Computed values

crystal	space group	case	method	remark	A_iso(⁷⁵As) [MHz]	axial component T of the As-75 hyperfine tensor (A∥ = a_iso + 2T) [MHz]
zinc-blende GaAs	F-43m	Ga on As's site next to S on As's site, charge 0, spin 1/2, about C1 symmetry, nucleus: As with 4 Ga at 2.45 to 2.51 Å, 3.95 Å from the atom with the most spin	r²SCAN on HSE06 geometries	sensitive to the k-mesh; the isotropic part lacks core polarization; in a test radical the isotropic part was over 25% off the all-electron value	68.9	22.9